Formula	Space group	Case	Method	Result
Al5Ni2CoRu	Pmm2, no. 25	at 8 GPa	GGA-PBE	density of states within about 0.2 eV of the Fermi level 0.715 states/eV per atom; spin polarisation near the Fermi level -17.32 %
MoNbTe4	P-6m2, no. 187	(0001)-plane biaxial strain: +2.4%	rev-vdW-DF2	density of states within about 0.2 eV of the Fermi level 0.532 states/eV per atom; mean in-plane stress, positive in tension 3.109 GPa